Task: estimate the DFT-PBEsol result for the band of the symmetric N-H stretch of NH2 bonded to Si (2 modes per cell) at the reacting site before the step N-H* + Hf(NMe2)4 → N-Hf(NMe2)3* + HNMe2 on amorphous Si3N4 with surface NH2 (4.3 nm⁻²) and NH (4.3 nm⁻²) (1.2 nm² cell) (remark: not checked against measurements; one small patch, and a learned potential made the glass; rough, from few k-points).
Answer: infrared intensity (per cell, summed over both in-plane directions) 8.5 km/mol